First-principles data

Q: What does r2SCAN give for an Mo atom dissolved interstitially in amorphous Ti38B25N37 (optimized from starting points in the largest free-volume pockets, avg. over sites) (remark: this method missed its lab check; a learned potential made the glass; the glass settled further at some sites; single hops understate the barrier to diffusion)?
A: The minimum migration energy for one hop is 2.33 eV and the solution energy at the saddle point of the lowest-barrier hop, relative to bulk Mo is 2.71 eV.

Q: What does r2SCAN give for an isolated Mo atom dissolved in borosilicate glass (B/Si = 4/15) (net charge 0, mean of the cells) (remark: the glass is a bond-switching model)?
A: The q_Bader(Mo) at the migration saddle is 0.58 e, the N↑ − N↓ at the saddle point of migration is 4 μ_B, the distance from Mo to its nearest atom at the transition state of migration is 2.25 angstrom and the host strain energy at the saddle point of the hop is 2.72 eV.

Task: estimate the DD-r2SCAN result for a missing arsenic atom in cubic BAs in F-43m, #216 (lowest-energy configuration for each charge state) (remark: the same atoms are lower as another defect; not checked against measurements).
Answer: defect relaxation volume for q = 0 -1.9 Å3, minimum dE_f/dε over defect orientations for biaxial tensile strain in the (001) plane, charge state 0 8 meV/%, maximum dE_f/dε over defect orientations for biaxial tensile strain in the (001) plane, charge state 0 35 meV/%, dE_f/dε for uniaxial stress ∥ [110] (ε > 0 in tension, q = 0, min. over orientations) -30 meV/% and maximum ∂E_form/∂ε over orientations, uniaxial tension along [110] with lateral relaxation, charge state 0 38 meV/%

Q: What does r2SCAN with HSE06 band edges give for Ti on Zr's site in ZrO2 in Pca21 (remark: less sure for a partly filled d or f shell; the host's gap may be too narrow; this method missed its lab check)?
A: The acceptor ionization energy (0/-) is 4.02 eV, the E_c − ε(0/-) is 1.48 eV, the ε(-/2-) − E_v is 4.84 eV and the E_c − ε(-/2-) is 0.66 eV.

Task: estimate the r2SCAN+rVV10 result for Bi_B in free-standing monolayer h-BN.
Answer: stable charge state at midgap Fermi level 0.00 e

Task: estimate the HSE06 on r2SCAN geometries result for (311) cleavage of calcium fluoride (CaF2) in Fm-3m, #225 (fluorite structure, corrugated cleavage with faces interlocking by 0.82 Å, both F-terminated) (remark: not checked against measurements).
Answer: relaxed work of separation W_sep in the 1×1 surface cell (both surfaces combined) 1.377 J m-2

Q: What does rev-vdW-DF2 with spin-orbit coupling give for 3-layer WSe2 with AbA CaC AcA stacking (stacking sequence read from the bottom up, capital letters denote anions) (remark: not checked against measurements)?
A: The atom-averaged electrostatic potential of layer 2 minus that of layer 1 (counting from the bottom) is 60.2 mV and the atom-averaged electrostatic potential of layer 3 minus that of layer 2 (counting from the bottom) is -8.8 mV.

Q: What does transition-state theory on optB88-vdW//r2SCAN+rVV10 give for H2O adsorbed on a full inhibitor layer of ethanethiol (bound by EtSH → C2H5S* + ½ H2; 6.1 per nm²) on bare Cu(111) (1.48 nm² cell) (remark: r2SCAN+rVV10 missed its lab check on layers' densities and losses)?
A: The Arrhenius desorption activation energy of the intact molecule at 250 °C is 0.03 eV, the base-10 logarithm of the rate constant for desorption of the intact molecule in s⁻¹ at 150 °C is 12.8, the base-10 logarithm of the rate constant for desorption of the intact molecule in s⁻¹ at 250 °C is 12.9, the base-10 logarithm of the rate constant for desorption of the intact molecule in s⁻¹ at 350 °C is 12.9 and the base-10 logarithm of the rate constant for desorption of the intact molecule in s⁻¹ at 450 °C is 12.9.

Task: estimate the r2SCAN-D4//ωB97X-D3(BJ) result for the gas-phase ion-pair formation e⁻ + PtMe3(OH) → PtMe3⁺ + OH⁻ + e⁻ (remark: not checked against measurements).
Answer: thermodynamic threshold (T = 0 K) 7.96 eV

Q: What does PBE0-D3(BJ) on r2SCAN+rVV10 geometries give for the reaction Si-O + H2 → Si-H + H-O of one molecule with one Si-O bond in a-Si2N2O (one representative site, d(Si–O) = 1.65 Å, ∠Si–O–Si = 115°, attacked Si bound to 1 O + 3 N, leaving O to 2 Si) (remark: not checked against measurements; a learned potential made the glass)?
A: The pre-reactive complex energy relative to the separated reactants (free molecule and empty glass) is 0.41 eV.

Task: estimate the r2SCAN+rVV10 result for a C atom (bonded to 3 C and N; C-C 1.52 to 1.53 Å, C-N 1.55 Å) of intact adsorbed SiH2(NHtBu)2 on clean Si-Co-Si trilayer-terminated CoSi2(111) (surface concentration Γ = 0.91 nm⁻²) (remark: at best metastable, as a reacted form is lower).
Answer: Δz above the uppermost heavy atom of the adsorbate-free surface 3.3 angstrom

Task: estimate the CCSD(T)//ωB97X-D3(BJ) result for the reaction HCHO(g) + e⁻ → CH2(g) + O⁻(g) (remark: not checked against measurements).
Answer: thermodynamic threshold (T = 0 K) 6.22 eV